Calculated properties

| formula | case | functional | remark | result |
|---|---|---|---|---|
| Si(100)-(2×1), with one NH2 and one H on each dimer, and every NH2 on the same side of the row | band of the antisymmetric N-H stretch of NH2 bonded to Si (one mode per cell) at the reacting site after the step N-H* + SiMe3(NMe2) → N-SiMe3* + HNMe2, 1.2 nm² cell | rev-vdW-DF2 | the product may have lower forms | avg. bond length (stretching bonds) 1.025 Å |
| amorphous SiO2 with 4.1 OH per nm² | band of the O-H stretch of OH bonded to Si (2 modes per cell) at the reacting site before the step O-H* + SiPh(OMe)3 → O-SiPh(OMe)2* + MeOH, 1.5 nm² cell | r2SCAN+rVV10 | one small patch, and a learned potential made the glass | avg. bond length (stretching bonds) 0.959 Å; interatomic force constant along the bond axis, from the Cartesian Hessian 50.8 eV/Å² |